First-principles data

[TASK] interstitial O near the interface of SiO2 on the polar faces of 4H-SiC (model 3), 2.8 Å into the amorphous SiO2 from interface 1, the Si face, (0001), of 4H-SiC against SiO2, bonded to 2 Si at charge 0, bonded to 2 Si at charge -2 (remark: one site in one model; the defect moves or rebonds away from this site; the same calculation in HSE06 missed its lab check): transition level above valence band of 4H-SiC (0/-1) = 0.28 eV
[HISS] vacancy on the C site near the Al₂O₃-on-4H-SiC(0001) interface, Al₂O₃/4H-SiC(0001̄) (C face) interface 2, site in the 4H-SiC 5.9 Å from the interface, 4 Si neighbours (remark: one site in one model; the same calculation in HSE06 missed its lab check): transition level above valence band of 4H-SiC (+2/+1) = 1.93 eV, transition level above valence band of 4H-SiC (+1/0) = 2.05 eV, transition level above valence band of 4H-SiC (0/-2) = 3.23 eV